r²SCAN+U+rVV10 predicts that Cl8Fe2NaTl3 (space group C2, no. 5) has a magnitude of the Fe spin magnetic moment with spin-orbit coupling of 3.47 μB.
DFT-r2SCAN gives Pt6SnV (space group P4/mmm, no. 123) a magnitude of the V spin magnetic moment with spin-orbit coupling of 1.49 μB.